Computed values

Formula	Space group	System	Theory	Remark	Result	experiment
trigonal Pd₆GeSi₂	P31m	neutral V_Pd defect (4-fold site), 27-atom cell	DFT (PBEsol)	-	density of states within about 0.4 eV of the Fermi energy 0.234 states/eV per atom	-
rhombohedral BaHfSbBi	R3m	neutral Ba_Hf defect, 28-atom cell, from the pure elements	PET-OMAD-S (machine-learned potential)	-	E_form -0.17 eV	-
α-thorium disilicide	-	-	DFT (r2SCAN)	-	lattice parameter along the a axis 4.141 Å; length of lattice vector c 14.38 Å; D_calc 7.767 g/cm^3; average nearest-neighbour interatomic distance 2.647 Å; minimum interatomic distance 2.388 Å	a = 4.126, c = 14.346 Å (α, ThSi2 type), density 7.79 g/cm³ (α, tetragonal, theoretical density)
InGa2AlP4	Cm	(010) surface, 3.9 Å film	PET-MAD-S 1.6 (machine-learned potential)	-	E_surf 0.64 J/m2	-
orthorhombic BeBrCl	Ima2	-	PBE+D3(BJ)	-	D_calc 2.818 g/cm^3; average nearest-neighbour interatomic distance 2.080 Å; lattice parameter along the a axis 5.337 Å; cell parameter along the b axis 5.428 Å; length of lattice vector c 10.12 Å; mean bond length at the Cl site for 2-fold coordination 2.026 Å	-
NaH2N	Fddd	C substituting for N, 1 in 8	DFT (r2SCAN)	doubtful: it relaxed to a cell whose proportions differ from the given one's by over 8%	total magnetic moment per cell 1 Bohr magnetons; largest local spin magnetic moment μ_spin 0.411 Bohr magnetons	-
tetragonal Ge₂SiN₄	I4̄2d	Al_Ge defect, 1 in 8	DFT (PBEsol)	-	total magnetic moment per cell 0.999 Bohr magnetons; largest local spin magnetic moment μ_spin 0.065 Bohr magnetons	-
trigonal platinum diarsenide (PtAs₂)	P3̄m1	-	DFT (PBEsol)	-	density of states within about 0.2 eV of the Fermi energy 0.458 states/eV per atom; average vF 9.822 10⁵ m/s	-
hexagonal HfMoS₄	P6̄m2	neutral V_S defect (next to 3 Hf), 24-atom cell	DFT (PBE)	-	density of states within about 0.4 eV of the Fermi energy 0.270 states/eV per atom	-
trigonal InAlPSb	P3m1	(112̄0) slab, 8.5 Å film	DFT (PBE)	-	conduction band minimum below the vacuum level 3.94 eV	-
Hf3ZrO8	Pmm2	-	HSE06@PBE	-	computed width of the largest electronic gap close to EF 6.366 eV; computed HOMO-LUMO energy gap ΔEHL 6.366 eV	-
Ti2Pt2GeSi	R3m	-	PET-OMat-S (machine-learned potential)	-	elastic stiffness constant C44 55.88 GPa; ν_VRH 0.325; polycrystalline P-wave velocity 5.106 km s⁻¹; polycrystalline transverse sound velocity 2.599 km s⁻¹; elastic Debye temperature θD 334.1 K	-
wurtzite magnesium telluride	-	-	HSE06@PBE	-	computed Eg 3.28 eV	band gap 3.49 eV (β, wurtzite, direct)
tetradymite-type Bi₂Se₂Te	-	ultrathin sheet, 2 layers	PBE+D3(BJ)	-	cleaving energy 0.43 J/m2	-
orthorhombic PdAuSn₈	C222	-	DFT (PBE)	-	minimum optical phonon frequency ω_min at the Γ point (imaginary modes negative) 36.14 cm^-1	-
tetragonal Ti₂Ag	I4/mmm	(001) slab, 6.0 Å film	DFT (LDA)	-	work function φ 4.35 eV	-
Sb2SeTe2	-	neutral Sb-on-Se antisite in a sheet, 35-atom cell	DFT (PBEsol)	doubtful	work function φ 5.18 eV	-
rhombohedral CdFe₂Sb₂P₆O₂₄	R3̄	-	DFT (LDA)	-	largest local spin magnetic moment μ_spin 4.165 Bohr magnetons	-
GeBiScTe₄	-	neutral V_Sc defect in a sheet, 28-atom cell	DFT (PBEsol)	doubtful: the cell, or its vacuum, may be too small for this result	total magnetic moment per cell 1 Bohr magnetons; largest local spin magnetic moment μ_spin 0.230 Bohr magnetons	-
marcasite-type ruthenium ditelluride	-	Fe_Ru defect, 1 in 8	PET-OMat-S (machine-learned potential)	-	substitution energy E_sub 0.53 eV	-
monoclinic Sn₅ZnO₆	Pm	-	HSE06@PBE	-	computed Eg 1.10 eV	-
tetragonal ZrCoNiSi₂	I4̄m2	-	DFT (PBEsol)	-	net spin moment 0.11 μ_B/atom	-
rhombohedral TiCrC₂	R3̄m	(101̄0) slab, 4.3 Å film	DFT (PBE)	doubtful	density of states within about 0.2 eV of the Fermi energy 0.784 states/eV per atom	-
monoclinic CuGaSeTe	Cc	(010) slab, 4.1 Å film	DFT (PBEsol)	-	ionization potential (IP) 5.34 eV	-
monoclinic BaThTe₄	C2/m	(110) slab, 5.7 Å film	r2SCAN+D4	doubtful: it includes the strain energy of another functional's geometry	E_surf 0.51 J/m2	-
Ge7Si3	Imm2	-	DFT (PBEsol)	-	volume 22.0 A^3/atom	-
tetragonal HfZrTi₂O₈	I4̄m2	(100) slab, 6.8 Å film	DFT (PBEsol)	-	computed Eg 3.14 eV	-
orthorhombic PNbO₄	Cmmm	-	DFT (PBEsol)	-	lattice parameter along the a axis 6.500 Å; cell parameter along the b axis 6.529 Å; length of lattice vector c 2.670 Å; D_calc 5.505 g/cm^3; average nearest-neighbour interatomic distance 1.765 Å; mean bond length at the Nb site for 6-fold coordination 2.093 Å	-
rhombohedral RbKH₂	R3̄m	neutral Hᵢ defect, 28-atom cell, from the pure elements	PET-OMat-S (machine-learned potential)	-	E_form 1.01 eV	-
rock-salt MgS	Fm-3m	neutral S vacancy, 32-atom cell, Mg-rich	PBE+D3(BJ)	doubtful: it includes the strain energy of another functional's geometry	E_form 1.48 eV	-
monoclinic In₂Al₂PAs₃	Cm	(010) slab, 6.2 Å film	PBE0@PBE	-	conduction band minimum below the vacuum level 4.31 eV	-
trigonal Co₃Zn₂	P3m1	-	DFT (PBEsol)	-	density of states within about 0.4 eV of the Fermi energy 0.857 states/eV per atom; electron spin polarization in an energy window around EF -43.98 %; largest local spin magnetic moment μ_spin 1.540 Bohr magnetons	-